Calculated properties

tetragonal Al₂Ir₂La in I4/mmm, No. 139 by r²SCAN -> phonon-limited resistivity at 300 K 20.8 μΩ cm
Nb2CN in Amm2 by r²SCAN -> phonon-limited resistivity at 300 K 62.0 μΩ cm
Ti4Ru3Al in Pmmm by r²SCAN -> phonon-limited resistivity at 300 K 31.2 μΩ cm
Cu3Te2 in P-3m1 by r²SCAN -> phonon-limited resistivity at 300 K 20.1 μΩ cm
tetragonal CuZrHf₄ in P4/mmm, No. 123 by r²SCAN -> phonon-limited resistivity at 300 K 64.2 μΩ cm
trigonal RuW₄Ta in P-3m1, No. 164 by r²SCAN -> phonon-limited resistivity at 300 K 40.1 μΩ cm
NbWMo in P3m1 by r²SCAN -> phonon-limited resistivity at 300 K 4.3 μΩ cm
tetragonal Cu₂NbZrSi₄ in P4mm, No. 99 by r²SCAN -> phonon-limited resistivity at 300 K 21.1 μΩ cm